Computed values

According to DFT-HSE06, Ta substituting for Y in YB4 [P4/mbm] (1 in 8) has an average DOS within approximately ±0.4 eV of the Fermi level of 0.102 states/eV per atom.

At the DFT-r2SCAN level, a neutral native Mg interstitial in MgCa₃O₄ [Pmmm] (32-atom simulation cell) shows a maximum host-atom displacement of 1.054 Å.